{"compound": "beta-strontium imide", "system": "self-trapped hole (STH)", "method": "r²SCAN", "trapping energy [eV]": 0.10, "level above valence band [eV]": 0.90, "distortion energy [eV]": 0.80, "hopping barrier [eV]": 0.03}
{"compound": "BaAu2O4", "space_group": "I4_1/a", "method": "r²SCAN with HSE06 band edges", "remark": "only lower bounds", "p type limit above valence band [eV]": -1.13, "n type limit below conduction band [eV]": -0.31}